First-principles data

Within r2SCAN+rVV10, lone strontium atom on a free-standing one-layer 1T-PtSe2 membrane with two Se vacancies, one in each face and as near each other as possible (where it lands) (remark: this method missed its lab check) is found to have an absolute out-of-plane displacement from the sheet mid-plane of 2.12 Å.
isolated Ga atom on substrate-free 1H-MoTe2 single layer with a through-thickness Te divacancy, one Te atom missing from each face at the same lateral site (where it lands) was studied in r2SCAN+rVV10 (remark: this method missed its lab check), where its absolute out-of-plane displacement from the sheet mid-plane equals 2.59 Å.
Within r2SCAN+rVV10, one zirconium atom on an unsupported 1H-MoSe2 monolayer with two neighbouring columns of selenium removed (where it lands) (remark: this method missed its lab check) is found to have an absolute out-of-plane displacement from the sheet mid-plane of 1.82 Å.
Within r2SCAN+rVV10, one Ca atom on free-standing monolayer 1T-SnS2 with two S vacancies, one in each face and as close as they can be (at the transition state for passing through) is found to have an absolute out-of-plane displacement from the sheet mid-plane of 0.29 Å, a Ca Bader charge of 1.47 e, a m_Hirshfeld(Ca) of 0.00 μ_B, a total magnetic moment of 0.0 μ_B, a r_min(Ca–S) of 2.63 Å and a r_min(Ca–Sn) of 3.15 Å.
one Cd atom on free-standing monolayer 1T-TiS2 with two S vacancies, one in each face and as close as they can be (at the transition state for passing through) was studied in r2SCAN+rVV10, where its absolute out-of-plane displacement from the sheet mid-plane equals 0.00 Å, its Cd Bader charge equals 0.36 e, its r_min(Cd–Ti) equals 2.58 Å and its sheet deformation energy equals 0.90 eV.